Computed values

amorphous GeSe, reaction Ge-Se + HF → Ge-F + H-Se of one molecule with one Ge-Se bond, at one 2.37 Å bond picked as typical, with the attacked Ge bonded to 2 Se and 2 Ge, and the leaving Se to 2 Ge at an angle of 107° to the bond, in the product
functional: r²SCAN+rVV10
remark: a learned potential made the glass
net Bader charge of the germanium atom under attack: 0.84 e
atoms-in-molecules (AIM) net charge of the leaving selenium: -0.27 e
net atomic charge of the molecule's F from Bader analysis: -0.76 e
q_Bader(transferred H): -0.06 e

amorphous GeO2, reaction Ge-O + CH3OH → Ge-OCH3 + H-O of one molecule with one Ge-O bond, at one 1.77 Å bond picked for a low transition state, with the attacked Ge bonded to 4 O, and the leaving O to 2 Ge at an angle of 124° to the bond, before the molecule comes
functional: r²SCAN+rVV10
remark: a learned potential made the glass
net Bader charge of the germanium atom under attack: 2.50 e
atoms-in-molecules (AIM) net charge of the leaving oxygen: -1.25 e